Compound & System & Theory & Remark & Result \\
\hline
amorphous InGaZnO$_4$ with a low mass density of 5.53 g cm⁻³ & In atom (neighbours O at 2.07, 2.11, 2.13, 2.15 and 2.23 Å; nearest metal Ga at 3.20 Å; 2.54 Å from the defect) at an O vacancy (charge +1; the missing O was bonded to 3 In and 1 Ga; nearest metals Ga at 1.8 Å, In at 2.3 Å, In at 2.5 Å, In at 2.7 Å and Ga at 3.3 Å) & HSE06 on r2SCAN geometries & not checked against measurements; a learned potential made the glass; this method's Ga and In couplings were 30 to 70% too small in two measured radicals; the isotropic part lacks core polarization; this form is never the stable one in HSE06 & ¹¹⁵In isotropic hyperfine coupling constant 47.1 MHz; weakest principal hyperfine coupling to the indium-115 nucleus 44.3 MHz; intermediate-magnitude principal value of the ¹¹⁵In hyperfine tensor 44.5 MHz; ¹¹⁵In HFCC (largest-magnitude principal component) 52.4 MHz \\
polar orthorhombic (Pca21) HfO2 with Sr on 3.12% of the cation sites and compensating vacancies on 1.56% of the O sites & clamped to the polar phase's (001) plane at -1% biaxial strain, in its own lowest orientation, one quasi-random Hf31SrO63 cell & r2SCAN+rVV10 & not checked against measurements & energy relative to the polar orthorhombic Pca2_1 film 0.0 meV per formula unit \\
fcc Cu Σ9 (221)[1-10] symmetrical tilt grain boundary with Pd impurity & 0.77 nm² per solute atom & DFT (r2SCAN) & only its sign was checked against measurements & free-surface minus interface segregation energy per solute atom (Rice-Wang, negative = embrittling), with the solute at its as-cleaved surface site -0.01 eV; change in work of separation per unit area (solute left in its as-cleaved position) 0.00 J/m² \\
bare (100) face of TiN & reaction RuCp2 → C10H9Ru* + H* (by C-H scission, on the surface's metal atoms; RuCp2 = bis(cyclopentadienyl)ruthenium) at a full inhibitor layer of pyridine (bound by pyridine → C5H4N* + ½ H2; 4.5 per nm²), less one molecule per cell,, surface cell area 1.78 nm² & optB88-vdW//r2SCAN+rVV10 & not checked against measurements; other bonds change too; the inhibitors move aside, over an unknown barrier & ΔE, separated reactants → adsorbed products 1.26 eV \\
aq. reaction producing NH$_3$ + TiF$_4$ from HF + TiF$_3$(NH$_2$) & undissociated species, c = 1 mol/L, pure H2O as implicit solvent only & r2SCAN-D4/SMD//B3LYP-D4 & checked against only a few measurements; the continuum hydrates HF too weakly & Gibbs free energy of reaction at 25 °C -86.6 kJ mol⁻¹ \\
wurtzite Al$_{0.67}$Sc$_{0.33}$N doped with 8.33% Y on the cation sites & (0001)-oriented film at -1% epitaxial strain, biaxial, one Al$_{28}$Sc$_{16}$Y$_4$N$_{48}$ special quasirandom structure, uniform switching through the hexagonal layered (h-BN-type) phase & r2SCAN+rVV10 & this method missed its lab check; real films switch at far lower fields & forward intrinsic coercive field (maximum-slope estimate from the switching path) 25.7 MV/cm; backward-switching intrinsic E$_c$, from the steepest gradient of the energy–polarization path 25.8 MV/cm \\
Ru(0001), with a quarter layer of O in hcp hollows (2×2) & Mo atom (bonded to 6 F, and to O of the surface) of intact adsorbed MoF6, coverage 0.99 per nm² & r2SCAN ΔSCF on r2SCAN+rVV10 geometries & its lab check passed, but had no case like this; partly dissociated, with a bond stretched by over 18%; its calibration, in a metal, may not carry over; less sure for a transition metal in a compound & Mo 3d5/2 core-level binding energy relative to E$_F$ (calibrated against one experimental peak) 230.82 eV \\
Ga-Zn-O in the amorphous phase (Ga:Zn at. ratio 1:1) & Zn atom (bonded to 4 O; 3.83 Å from the defect) at an O vacancy holding one H (charge +1; as H on metal; the missing O was bonded to 3 Ga; nearest metals Ga at 1.7 Å, Ga at 2.0 Å, Ga at 2.7 Å, Zn at 3.2 Å and Zn at 3.2 Å) & DFT (r2SCAN) & not checked against measurements; a learned potential made the glass; without the cell's charged background, about 0.2 eV higher per unit of positive charge; with the core hole its sign may differ & Zn 1s binding energy shift in the initial-state approximation, relative to the Zn mean in the pristine film 0.08 eV; initial-state contribution to the Zn 1s binding energy shift, referenced to the same atom with no defect present -0.05 eV \\
hydroxylated m-HfO$_2$(-111) with terminal and bridging OH coverages of 2.3 and 2.3 nm⁻² & Al atom (bonded to O and 2 C, and to 2 O of the surface) of intact adsorbed AlMe2(OiPr), surface concentration Γ = 0.76 nm⁻² & r2SCAN ΔSCF on r2SCAN+rVV10 geometries & its lab check passed, but had no case like this; its calibration, in a metal, may not carry over & BE(Al 2p3/2) relative to E$_{vac}$ of the surface prior to adsorption (single-line experimental calibration) 78.30 eV \\
vacancy-compensated Zn-doped Pca2₁ Hf$_{0.5}$Zr$_{0.5}$O$_2$, Zn on 3.12% of cation sites and vacancies on 1.56% of O sites & (001) epitaxial film, -2% biaxial strain, alloy modeled by one Zr$_{16}$Hf$_{15}$ZnO$_{63}$ SQS & r2SCAN+rVV10 & - & mass density 8.288 g/cc; effective frequency of the polar phonons 316 cm⁻¹ \\
Si(100)-(2×1) passivated with one Cl per dimer atom (two per dimer) & etch step (*Si)2SiCl2 + HCl(g) → (*Si)SiCl3 + *SiH (HCl breaking the Si-Si back bond; once the site has reacted with 1 HCl), 1.18 nm² supercell & RPBE//r2SCAN+rVV10 & r2SCAN+rVV10 missed its lab check on barriers; includes the strain of a crowded layer & activation energy E$_a$, referenced to the adsorbed state 2.23 eV; saddle-point energy relative to the separated reactants 2.29 eV; activation barrier in the reverse direction 2.09 eV; effective activation energy E$_a$,eff (largest uphill climb from any state to a later one) 2.29 eV \\
the gas-phase reaction Ru(CH3)Cp(CO)2 → Ru(CH3)Cp(CO) + CO & - & r2SCAN+rVV10//PBE0-D3(BJ) & the same calculation in ωB97M-V missed its lab check & enthalpy of reaction at 298 K 235.7 kJ mol⁻¹ \\